Compound, Symmetry, Method, Result
MgHgSe2, P-4m2, WC, volume per atom 27.6 A^3/atom
K2O8SSe, "P1, No. 1", GGA-PBEsol, static dielectric constant 5.6
In2Zn, "I4/mcm, No. 140", DFT-LDA, mean density of states in a window of roughly ±0.2 eV centred on EF 0.360 states/eV per atom
Ag2PdZr, "I4/mmm, No. 139", HSE, volume per atom 17.6 A^3/atom